{"compound": "aqueous cleavage of the Hf-O bond of Hf(OH)3-OAl(OH)2(H2O) (a cluster model of doped or mixed HfO2) by water", "system": "pure-water hydrolysis, 3 explicit water molecules added", "method": "ωB97M-V/C-PCM//B3LYP-D4", "remark": "this method missed its lab check; includes the metal's uptake of water; the metal may hold too few waters; forms with a further bridge, which can be much lower, were left out", "Gibbs energy of the activated complex for hafnium–oxygen bond rupture minus that of the isolated reactants at 25 °C [kJ mol⁻¹]": -48.5}
{"compound": "the aqueous cleavage of the Ti-O bond of Ti(OH)3-OSi(OH)3 (a cluster model of a silicate of Ti) by OH⁻", "system": "3 further explicit waters, etchant at 1 mol/L, hydrolysis", "method": "LC-ωPBE-D3(BJ)/SMD//B3LYP-D4", "remark": "this method missed its lab check; the vibrations don't confirm a saddle; includes the metal's uptake of water; the metal may hold too few waters; forms with a further bridge, which can be much lower, were left out", "Gibbs energy of the activated complex for titanium–oxygen bond rupture minus that of the isolated reactants at 25 °C [kJ mol⁻¹]": -16.3}
{"compound": "peroxyacetic acid oxidation of the Ge-Ge bond in Ge(GeH₃)(SiH₃)(OH)-GeH₃, a cluster model of SiGe, in water", "system": "one-step oxidation pathway at c_etchant = 1 M, model with 3 additional explicit H₂O", "method": "r2SCAN-D4/SMD//B3LYP-D4", "remark": "this method missed its lab check", "ΔGTS relative to separated reactants, 2 Ge-O bond formations, Ge-Ge scission, O-O scission and H transfer, 25 °C [kJ mol⁻¹]": 79.4}
{"compound": "Y-O bond scission of Y(OH)₂(H₂O)-OSi(OH)₃ by water in aqueous solution, as a cluster model of Y silicate", "system": "pure-water hydrolysis, 3 explicit water molecules added", "method": "PBE0-D3(BJ)/SMD//B3LYP-D4", "remark": "this method missed its lab check; includes the metal's uptake of water; the metal may hold too few waters; forms with a further bridge, which can be much lower, were left out", "Gibbs energy of the activated complex for yttrium–oxygen bond rupture minus that of the isolated reactants at 25 °C [kJ mol⁻¹]": -6.4}